At the r²SCAN+rVV10 level, a surface Al atom (bonded to 6 Ni and 3 Al, and to N of the adsorbate; 0.2 Å above the adsorbate-free surface's top heavy atom) beside intact adsorbed SiH3(NMe2) on pristine NiAl(110) (adsorbate coverage of 1.08 per nm²) shows a shortest bond length Al-Ni of 2.41 Å, a longest bond length Al-Ni of 2.64 Å, a shortest bond length Al-Al of 2.90 Å, a longest bond length Al-Al of 2.93 Å and a bond length Al-N (to the adsorbate) of 2.13 Å.